First-principles data

compound & space group & case & theory & remark & result \\
\hline
zircon (ZrSiO$_4$) & - & (110) facet, 4.7 Å film & HSE06@PBE & - & ionization potential 9.05 eV \\
Nb$_3$S$_4$ & P6$_3$/m, No. 176 & neutral S vacancy (V$_{\mathrm{S}}$) (6-fold site), 28-atom cell & GFN1-xTB (tight binding) & - & density of states within about 0.4 eV of the Fermi level 1.154 states/eV per atom \\
Mo$_3$Ru$_3$Co(11$\bar{2}$0) surface & R3m, No. 160 & 5.4 Å film & DFT-PBEsol & - & surface energy 2.83 J/m² \\
Ga2SeS & P-3m1 & neutral Li interstitial, 48-atom cell & PBE+D3(BJ) & - & largest shift of a host atom 0.090 Å \\
Ni$_2$MnIn(110) surface & Fm$\bar{3}$m, No. 225 & 4.3 Å film & DFT (LDA) & - & net magnetic moment 1.05 μB per atom \\
CdMg2ZnS3Se & Cm & - & WC & - & mean electron effective mass 0.19 electron masses \\
Sc$_2$AlN$_3$(001) surface & I4/mmm, No. 139 & 13.0 Å film & DFT (LDA) & doubtful: the gap is so narrow that the bands may be crossed or inverted & calculated band gap 0.02 eV \\
Li$_2$SnN$_2$ & P$\bar{3}$m1, No. 164 & - & DFT-PBEsol & - & volume 10.0 Å³ per atom \\